First-principles data

Within r²SCAN, the (100) surface plane of Be₄B in P4/nmm, tetragonal (thickness t = 10.0 Å) is found to have a N(E) within ~0.2 eV of EF of 0.111 states/eV per atom. Within r²SCAN, the (001) surface plane of Sr₃GeO in Pnma, orthorhombic (thickness t = 14.1 Å) is found to have an E_vac − E_CBM of 1.63 eV. Within r²SCAN, the (100) surface of Fe5Ga in Cmmm (3.9 Å film) is found to have a total magnetic moment per atom of 2.31 Bohr magnetons per atom. A neutral La-on-Rh antisite defect (La_Rh) (site 2 of 3) in La₂Rh₄AuAs₃ in P4̄m2, tetragonal (30 atoms per supercell) was studied in PBEsol (remark: doubtful: the average over energy may be far from the value at the Fermi level itself, and can even change the other way), where its N(E) within ~0.4 eV of EF equals 0.516 states/eV per atom. The (110) surface of MnRhSb in F-43m (4.2 Å film) was studied in r²SCAN, where its surface formation energy equals 1.19 J/m^2. Within r²SCAN+SOC, a Ti atom occupying a vanadium lattice site (Ti_V) in VRuPtNi in Pmmm, orthorhombic (1-in-8 replacement) is found to have a N(E) within ~0.4 eV of EF of 0.858 states/eV per atom. A Cr atom occupying a Ge lattice site (Cr_Ge) in spinel Ni₂GeO₄ (1-in-4 replacement) was studied in r²SCAN (remark: doubtful), where its maximum spin magnetic moment on a single atom equals 1.830 μB. A (110)-oriented slab of Ga₂NP (thickness: approx. 9 Å, indexing: ordered cell) was studied in r²SCAN, where its E_vac − E_CBM equals 3.81 eV. The (001) surface of Cu8Sn in I4/mmm (5.6 Å film) was studied in HISS, where its computed band gap equals 0.00 eV. A Sn atom occupying an Al lattice site (Sn_Al) (site 1 of 2) in MgZr₁₂Al₃ in P4/mmm, tetragonal (1-in-6 replacement) was studied in r²SCAN, where its energy of substitution equals -0.30 eV. A neutral Al-site vacancy (V_Al) in Ti₃AlO in Cmcm, orthorhombic (30 atoms per supercell) was studied in AM05 (remark: doubtful: the average over energy may be far from the value at the Fermi level itself, and can even change the other way), where its N(E) within ~0.4 eV of EF equals 0.702 states/eV per atom. The (010) surface plane of Hf₂PtAu in P2₁/m, monoclinic (thickness t = 8.7 Å) was studied in r²SCAN, where its nearest-neighbor distance averaged over all atoms equals 2.674 Å, its vertical distance between the film's topmost and bottommost nuclei equals 6.505 Å and its shortest interatomic distance d_min equals 2.616 Å. Neutral H at an interstitial site (Hᵢ) in BPSe₄ in I4̄, tetragonal (30 atoms per supercell) was studied in PBEsol+D3(BJ), where its net spin magnetic moment per cell equals 1 μB and its maximum spin magnetic moment on a single atom equals 0.182 μB. Within r²SCAN, Mg4CdHg5S2Se8 in Pm is found to have a hole effective mass (harmonic mean over directions) of 0.199 m₀, a median energy of optical excitations of 4.571 eV and a mixing enthalpy with respect to R3m Mg₂Cd₃SSe₄ and R3m Mg₂Hg₃SSe₄ of 0.882 meV per atom. A neutral vanadium-site vacancy (v_V) in KVCl₆ in F4̄3m, cubic (32 atoms per supercell) was studied in HSE06, where its computed ε(lowest unoccupied) − ε(highest occupied) equals 1.053 eV, its net spin magnetic moment per cell equals 1 μB and its maximum spin magnetic moment on a single atom equals 0.953 μB. BaCuSbSe₃ in P2₁/m, monoclinic was studied in MACE-MPA-0 (machine-learned potential), where its Voigt–Reuss–Hill shear modulus equals 17.28 GPa, its E_Hill equals 43.96 GPa, its isotropic Poisson ratio (VRH) equals 0.272, its longitudinal wave velocity of the polycrystalline aggregate equals 3.175 km s⁻¹, its transverse wave speed cT in a polycrystalline solid equals 1.776 km s⁻¹ and its Debye temperature derived from elastic moduli equals 193.2 K. Within PBEsol, the (001) surface of ScAu8Ga2 in C2/m (19.4 Å film) is found to have a surface formation energy of 0.94 J/m^2. The (110) surface plane of SrLaCoH₆ in F4̄3m, cubic (thickness t = 10.3 Å) was studied in r²SCAN, where its total magnetic moment per atom equals 0.22 Bohr magnetons per atom. Within r²SCAN, Fe₁₁Si₅ in Pm3̄m, cubic is found to have a N(E) within ~0.4 eV of EF of 0.718 states/eV per atom and a maximum spin magnetic moment on a single atom of 2.832 μB. Within r²SCAN, a neutral H interstitial in WTiSn2S8 in C2/m (24-atom cell, from the pure elements) is found to have a defect formation energy of 2.57 eV. Within r²SCAN, the (010) surface plane of IrSiTe in P2₁/c, monoclinic (thickness t = 9.4 Å) is found to have a surface formation energy of 1.43 J/m^2. Within PBEsol+DMFT, a neutral Mn interstitial (Mnᵢ) in Ag₂MnGeTe₄ in I4̄2m, tetragonal (32 atoms per supercell) is found to have a largest screened d-shell local moment in the paramagnetic phase of 4.172 μB and a highest instantaneous on-site magnetic moment of the d electrons of 4.234 μB. Within PBEsol, a Sn atom occupying a Nb lattice site (Sn_Nb) in ilmenite-type LiNbO₃ in R3̄, rhombohedral (1-in-8 replacement) is found to have a net spin magnetic moment per cell of 1 μB and a maximum spin magnetic moment on a single atom of 0.185 μB. Within LDA, CsRbNbI₆ in F4̄3m, cubic is found to have a computed band gap of 0.00 eV. Within PET-OMat-S (machine-learned potential), a neutral W-on-Mo antisite defect (W_Mo) (next to 1 Ge and 9 Si) in W₂Mo₂GeSi₇ in P4mm, tetragonal (48-atom simulation cell, with respect to the elemental phases) is found to have a defect formation energy of 0.47 eV. Within LDA, the (010) surface plane of Ca₃Mg₂In₃ in Immm, orthorhombic (thickness t = 12.3 Å) is found to have a N(E) within ~0.2 eV of EF of 0.642 states/eV per atom. The (010) surface plane of Ca₂SnSe₄ in Pbam, orthorhombic (thickness t = 5.8 Å) was studied in PBEsol+D3, where its VBM depth below vacuum equals 5.09 eV. The (010) surface of InAl3AsSb3 in Cm (4.3 Å film) was studied in LDA (remark: doubtful: it includes the strain energy of another functional's geometry), where its surface formation energy equals 0.55 J/m^2. Within HSE06, the (010) surface plane of LiC₂HO₂ in P1̄, triclinic (thickness t = 4.7 Å) is found to have an E_vac − E_CBM of 2.53 eV. Nb₃W₂Mo in P4mm, tetragonal was studied in PET-OMAD-S (machine-learned potential) (remark: without LO-TO splitting), where its ω_max(Γ) equals 248 cm^-1. Within r²SCAN, LaPtNi₄ in Cmmm, orthorhombic is found to have a total magnetic moment per atom of 0.29 Bohr magnetons per atom. Within r²SCAN, a neutral Ir-site vacancy (v_Ir) (site 1 of 2) in VMoIr₆ in P6̄m2, hexagonal (24 atoms per supercell) is found to have an average outward movement of the atoms coordinating the defect site of -0.025 Å and a largest displacement magnitude among host-lattice atoms of 0.069 Å.